Simulation summary

HISS gives the vacancy-zinc pair (VGa–ZnGa) in wurtzite GaN (P6₃mc) (total spin moment of 0 μB in the 0 charge state and 1 μB in the -1 charge state, with a metastable structure in the -1 charge state) (remark: the same atoms are lower as another defect; this method missed its lab check) a (0/−) defect level above the top of the valence band of 2.39 eV and a (0/−) defect level below the bottom of the conduction band of 1.67 eV.
r²SCAN gives an excess Ti atom in non-crystalline HfO₂ (ensemble mean over amorphous models, lowest-energy site in each) (remark: not checked against measurements; a learned potential made the glass; an electronic state is unsure) a (3+/2+) defect level above the top of the valence band of 3.03 eV.
G0W0@r2SCAN + r2SCAN relaxation energies predicts that silver replacing titanium (AgTi) in Pb₂ZrTiO₆ (lead zirconium titanium oxide) (R3m) (remark: less sure for a partly filled d or f shell; a charge may not be stable; the host's gap is unsure; not converged with the cell's size; not checked against measurements) has a (2−/3−) defect level above the top of the valence band of 1.52 eV.
HSE06 predicts that germanium replacing zirconium (GeZr) in zircon (O₄SiZr) (remark: the carriers may be the host's own; a charge may not be stable; the host's gap may be too narrow) has a (2+/0) defect level above the top of the valence band of 0.69 eV and a (2+/0) defect level below the bottom of the conduction band of 5.77 eV.
DD-RSH-CAM gives manganese replacing magnesium (MnMg) in tetragonal F₂Mg (remark: less sure for a partly filled d or f shell; a charge may not be stable; the host's gap may be too wide; this method missed its lab check) a (2+/+) defect level above the top of the valence band of 3.26 eV and a (2+/+) defect level below the bottom of the conduction band of 10.95 eV.
DD-r2SCAN gives the vacancy-oxygen pair (VN–ON) in β-N₄Si₃ (at N sites with 3 Si neighbors (average 1.73 Å) and 3 Si neighbors (average 1.74 Å), spin moment 1 μB in the +1 charge state and 0 μB in the 0 charge state) (remark: one charge is never the lowest (negative U)) a (+/0) defect level above the top of the valence band of 2.30 eV and a (+/0) defect level below the bottom of the conduction band of 4.65 eV.
DD-r2SCAN gives the vacancy-silicon pair (VB–SiB) in cubic BN (most favourable atomic arrangement for each defect charge) (remark: not checked against measurements) a (0/−) defect level above the top of the valence band of 2.52 eV, a pressure coefficient of ε(0/-1) − EV of 2 meV/GPa and a pressure coefficient of the depth of the (0/-1) charge transition level below the conduction band edge of 1 meV/GPa.
HSE06 predicts that the vacancy-gallium pair (VZn–GaZn) in wurtzite OZn (P6₃mc) (total magnetic moment 1 μB for q = 0 and 0 μB for q = -1) has a (0/−) defect level above the top of the valence band of 0.80 eV and a (0/−) defect level below the bottom of the conduction band of 1.74 eV.
r2SCAN with HSE06 band edges gives iridium replacing cadmium (IrCd) in zinc-blende CdS (F-43m) (remark: spin-orbit coupling matters here, and is left out; less sure for a partly filled d or f shell; a charge may not be stable; an unsure finite-size correction) a (3+/2+) defect level above the top of the valence band of 0.12 eV and a (3+/2+) defect level below the bottom of the conduction band of 1.98 eV.
r²SCAN predicts that arsenic replacing zirconium (AsZr) in baddeleyite (O₂Zr) (total magnetic moment 1 μB for q = -2 and 0 μB for q = -3) (remark: one charge is never the lowest (negative U); the same atoms are lower as another defect; this method missed its lab check) has a (2−/3−) defect level above the top of the valence band of 4.04 eV and a (2−/3−) defect level below the bottom of the conduction band of 0.11 eV.
HISS predicts that the vacancy-tungsten pair (VHf–WHf) in monoclinic HfO₂ (total spin moment of 1 μB in the +1 charge state and 0 μB in the 0 charge state, with a metastable structure in the 0 charge state) (remark: one charge is never the lowest (negative U); this method missed its lab check) has a (+/0) defect level above the top of the valence band of 2.34 eV and a (+/0) defect level below the bottom of the conduction band of 4.24 eV.
r2SCAN with HSE06 band edges gives platinum replacing zinc (PtZn) in MgZnO₂ (magnesium zinc oxide) (Pmc2₁) (ordered alloy) (remark: spin-orbit coupling matters here, and is left out; less sure for a partly filled d or f shell; the host's gap may be too narrow) a (+/0) defect level above the top of the valence band of 2.37 eV, a (+/0) defect level below the bottom of the conduction band of 1.50 eV, a (0/−) defect level above the top of the valence band of 3.01 eV and a (0/−) defect level below the bottom of the conduction band of 0.86 eV.
rev-vdW-DF2 gives an adatom of Zr on free-standing monolayer ZrNCl (β) (remark: depends on the cell's size; the same atoms are lower as another defect; its spin or shape changed in this method; such values missed their lab check) a (2+/+) defect level above the top of the valence band of 0.92 eV, a (2+/+) defect level below the bottom of the conduction band of 0.99 eV and an ε(+2/+1) vs. vacuum of -5.96 eV.
HSE06 predicts that carbon replacing oxygen (CO) in beta-Ga₂O₃ (4i Wyckoff site, 3 Ga neighbours, mean distance 1.87 Å) (remark: an unsure finite-size correction; the host's gap may be too narrow) has a (6+/4+) defect level above the top of the valence band of 1.76 eV and a (6+/4+) defect level below the bottom of the conduction band of 2.45 eV.
HSE06 gives an interstitial molybdenum atom (Moᵢ) in tetragonal O₃PbTi (remark: a lower state may be missing; less sure for a partly filled d or f shell; a charge may not be stable; the host's gap is unsure; this method missed its lab check) a (2+/+) defect level above the top of the valence band of 2.18 eV, a (2+/+) defect level below the bottom of the conduction band of 0.94 eV, a (+/0) defect level above the top of the valence band of 2.42 eV and a (+/0) defect level below the bottom of the conduction band of 0.70 eV.
r2SCAN with HSE06 band edges predicts that B on P's site in InAl3P4 (P-43m) (an ordered alloy) (remark: the host's gap may be too narrow) has a (+/0) defect level above the top of the valence band of 0.16 eV, a (+/0) defect level below the bottom of the conduction band of 2.25 eV, a (0/−) defect level above the top of the valence band of 0.71 eV, a (0/−) defect level below the bottom of the conduction band of 1.70 eV, a (−/2−) defect level above the top of the valence band of 1.27 eV and a (−/2−) defect level below the bottom of the conduction band of 1.14 eV.
HISS gives the hydrogen-scandium pair (Hᵢ–Sc_{Al}) in wurtzite AlN (P6₃mc) (total magnetic moment 1 μB for q = 0 and 0 μB for q = -1) (remark: one charge is never the lowest (negative U); this method missed its lab check) a (0/−) defect level above the top of the valence band of 2.42 eV and a (0/−) defect level below the bottom of the conduction band of 4.19 eV.
DD-RSH-CAM gives erbium replacing aluminum (ErAl) in ScAl₇N₈ (scandium aluminum nitride) (Cm) (ordered-alloy cell, site 2a, N coordination number 4, mean interatomic distance to these N atoms 1.91 Å) (remark: a charge may not be stable; 4f levels left out) a (0/−) defect level above the top of the valence band of 5.97 eV and a (0/−) defect level below the bottom of the conduction band of 0.03 eV.
r2SCAN+rVV10 with HSE06 band edges + a hydrogenic model with r2SCAN's band mass gives an interstitial potassium atom (Kᵢ) in 2H-MoTe₂ (remark: a lower state may be missing) a (+/0) defect level above the top of the valence band of 1.16 eV and a (+/0) defect level below the bottom of the conduction band of 0.03 eV.
HSE06 predicts that gold replacing tantalum (AuTa) in LiNbO3-type LiO₃Ta (remark: spin-orbit coupling matters here, and is left out; less sure for a partly filled d or f shell; a charge may not be stable; the host's gap is unsure) has a (+/0) defect level above the top of the valence band of 0.91 eV, a (+/0) defect level below the bottom of the conduction band of 4.52 eV, a (0/−) defect level above the top of the valence band of 2.65 eV, a (0/−) defect level below the bottom of the conduction band of 2.78 eV, a (−/2−) defect level above the top of the valence band of 2.66 eV and a (−/2−) defect level below the bottom of the conduction band of 2.76 eV.
r²SCAN predicts that an extra rhodium atom in amorphous SiO₂ with an OH content of one group per six Si atoms (ensemble mean over amorphous models, lowest-energy site in each) (remark: not checked against measurements; the glass is a bond-switching model) has a (2+/+) defect level above the top of the valence band of 1.02 eV, a (+/0) defect level above the top of the valence band of 3.21 eV and a (0/−) defect level above the top of the valence band of 4.52 eV.
HISS gives tungsten replacing aluminum (WAl) in α-Al₂O₃ (total magnetic moment 2 μB for q = -1 and 1 μB for q = -2) (remark: one charge is never the lowest (negative U); a lower state was found; this method missed its lab check) a (−/2−) defect level above the top of the valence band of 9.01 eV and a (−/2−) defect level below the bottom of the conduction band of 0.44 eV.
HSE06 on r2SCAN geometries predicts that an extra Co atom in amorphous Na2Si2O5 (mean over cells' lowest sites) (remark: not checked against measurements; a learned potential made the glass) has a (2+/+) defect level above the top of the valence band of 3.46 eV and a (+/−) defect level above the top of the valence band of 4.45 eV.
DD-RSH-CAM gives an interstitial ruthenium atom (Ruᵢ) in rhombohedral perovskite AlLaO₃ (remark: a lower state may be missing; less sure for a partly filled d or f shell; r2SCAN misplaces the host's 4f levels; the host's gap may be too wide; this method missed its lab check) a (+/0) defect level above the top of the valence band of 3.77 eV and a (+/0) defect level below the bottom of the conduction band of 2.65 eV.